Simulation summary

With DFT-PBEsol, we obtain for Na3Cl2Br (P-6m2, No. 187) (+3% biaxial strain in the (0001) plane) a static dielectric constant ε_0 of 7.6.

With DFT-PBE, we obtain for Cu2CdTiTe4 (I-42m) (-0.5% uniaxial strain along [110]) a mean lateral strain ε_lat of 0.175 %.

With PBE+D3(BJ), we obtain for CuTe2I (P2_1/c, No. 14) (+6.75% shear strain between [001] and [010]) (remark: doubtful: it relaxed to a cell whose proportions differ from the given one's by over 8%) an average electron effective mass of 0.41 m₀.

With DFT-r2SCAN, we obtain for Ag2PbTe3 (Cc, No. 9) a near-Fermi-level density of states (DOS, window half-width ≈ 0.4 eV) of 0.443 states/eV per atom.